Computed values

Task: estimate the r2SCAN result for KBa23Bi15O64S [R3m].
Answer: net magnetic moment 0.00 μB/atom

Q: What does r2SCAN give for YCaGe2 [C2/m]?
A: The formation energy is -0.82 eV/atom.

Q: What does r2SCAN give for Nb2Ni3Si [P21/m]?
A: The formation energy is -0.44 eV/atom.

Q: What does RPA, on RPBE's structures give for a (11-1) slab of In2Cu2Pd3Ni [C2/m] (sites: 2)?
A: The adsorption energy of CO in the RPA is -1.32 eV.

Task: estimate the r²SCANh result for W24AsN47 [P1].
Answer: net magnetic moment 0.00 μB/atom

Q: What does r²SCAN+U give for Ni3CuBi7AsO24 [Cmme]?
A: The formation energy is -1.06 eV/atom.

Q: What does r2SCAN give for Cu2S [Fm-3m]?
A: The shear modulus is 23 GPa and the Young's modulus is 65 GPa.

Q: What does r²SCAN+D4 give for Li2VO4H [P21]?
A: The formation energy is -2.25 eV/atom.

Q: What does r2SCAN give for V9S11 [C2/m] (remark: the magnetic order is undecided)?
A: The net magnetic moment is 0.00 μB/atom.

Task: estimate the r2SCAN result for Pb4Rb7O12 [P-1].
Answer: density 5.40 g/cm³, energy above competing phases 83 meV/atom and cohesive energy 3.43 eV/atom

Task: estimate the r²SCAN+rVV10 result for Se16O31 [C2].
Answer: shear modulus 15 GPa and Young's modulus 39 GPa

Task: estimate the r2SCAN result for CuAu11 [Cmcm].
Answer: formation energy 0.02 eV/atom

Task: estimate the r²SCAN+rVV10 result for LaRbSe2 [R-3m].
Answer: bulk modulus 36 GPa

Task: estimate the r²SCAN+rVV10 result for LaBa4AsS4 [I4/m].
Answer: bulk modulus 49 GPa

Task: estimate the HSE06 result for Na3AsSe3 [P213].
Answer: theoretical least direct gap 2.88 eV and theoretical band gap with spin-orbit coupling 2.75 eV

Q: What does optB86b-vdW give for AlGaTe2 [Cm]?
A: The theoretical band gap is 1.21 eV.